Calculated properties

[rev-vdW-DF2//r2SCAN+rVV10] initially bare 4H-SiC(11-20) slab + 3.7 H nm⁻², removal of one surface atom as SiH(g), 1.07 nm² cell (remark: not checked against measurements; an upper bound): removal energy of the most easily removed site found, with surface species providing any ligands = 8.91 eV
[RPBE//r2SCAN+rVV10] Cl-adsorbed Ir(100) (θ = 0.9 Cl/nm², initially adsorbate-free surface), removal of one surface atom as Ir(g), 1.18 nm² cell (remark: not checked against measurements; an upper bound): removal energy of the most easily removed site found, with surface species providing any ligands = 6.83 eV
[rev-vdW-DF2//r2SCAN+rVV10] tetragonal SrTiO3(001) with a SrO top layer, originally bare, after O-to-F substitution of 5.0 O per nm² at 2 F per replaced O, removal of one surface atom as TiF4(g), 1.21 nm² cell (remark: not checked against measurements; a rebuilt layer, which a real surface needn't reach; an upper bound): removal energy of the most easily removed site found, with surface species providing any ligands = 6.75 eV
[RPBE//r2SCAN+rVV10] initially bare ZrN(100), after adsorbing 9.5 F per nm², removal of one surface atom as ZrF(g), 0.84 nm² cell (remark: not checked against measurements; a rebuilt layer, which a real surface needn't reach; an upper bound; its electronic state is in doubt): removal energy of the most easily removed site found, with surface species providing any ligands = 6.81 eV
[RPBE//r2SCAN+rVV10] rearranged configuration of clean monoclinic ZrO2(001) after HCl adsorption at 5.6 molecules/nm², removal of one surface atom as ZrCl4(g), 1.07 nm² cell (remark: not checked against measurements; a rebuilt layer, which a real surface needn't reach; an upper bound): removal energy of the most easily removed site found, with surface species providing any ligands = 0.63 eV
[r2SCAN+rVV10] Br-adsorbed Ru(10-10) (θ = 2.2 Br/nm², initially adsorbate-free surface), removal of one surface atom as Ru(g), 0.92 nm² cell (remark: not checked against measurements; an upper bound; its electronic state is in doubt; r2SCAN+rVV10's magnetism here may be an artefact): removal energy of the most easily removed site found, with surface species providing any ligands = 7.95 eV
[rev-vdW-DF2//r2SCAN+rVV10] F-adsorbed Ag(111) (θ = 10.4 F/nm², initially adsorbate-free surface), removal of one surface atom as Ag(g), 0.86 nm² cell (remark: not checked against measurements; a rebuilt layer, which a real surface needn't reach; an upper bound): removal energy of the most easily removed site found, with surface species providing any ligands = 2.98 eV
[rev-vdW-DF2//r2SCAN+rVV10] Ge(111), with one H on each top Ge atom, after adsorbing 14.4 O per nm², removal of one surface atom as GeO(g), 1.25 nm² cell (remark: not checked against measurements; a rebuilt layer, which a real surface needn't reach; an upper bound): removal energy of the most easily removed site found, with surface species providing any ligands = 2.44 eV